With DFT (r2SCAN), we obtain for InLa2Pt4Sb3 (P-4m2) a mean Bader charge (La) of 1.64 e, a mean Bader charge (Pt) of -1.16 e, a mean Bader charge (In) of 0.56 e and a mean Bader charge (Sb) of 0.27 e.